Zn2SnSiN4 (Pna21), Al on Si's site by r²SCAN+rVV10, against HSE06's band edges => trap depth of the deepest defect level, relative to the nearest band edge 0.49 eV, Al acceptor level above the valence band maximum 0.49 eV
Rb3SbTe4 (No. 62) by r²SCAN+rVV10 => cell volume per atom 43.2 Å^3/atom
scheelite-type thorium germanate by HSE => static dielectric constant ε_0 17.9
Ta2Co2GaSb (Pmc21) by r²SCAN+rVV10 => crystal density 12.23 g/cm3, energy relative to competing phases 254 meV per atom, crystal binding energy relative to isolated atoms 5.51 eV per atom, density of states at the Fermi level 0.38 per eV per atom
GaAl3N4 (No. 6) by r²SCAN (remark: no self-trapped carrier was found) => energy gain upon hole self-trapping 0.00 eV
FeGa(11-20) (No. 166), slab: large by RPBE => E_ad of O using RPBE -0.11 eV
CuPt-ordered InGaAs2 (No. 160) by HSE => theoretical bandgap energy 0.49 eV [expt.: Ga0.5In0.5As (alloy, F-43m): band gap = 0.75 eV]
Ba2MgH6 (No. 164), Cs_Ba defect by derived from HSE06, and from the study of a defect (r²SCAN+rVV10, against HSE06's band edges) => depth of the dopant acceptor level from the nearest band edge 1.69 eV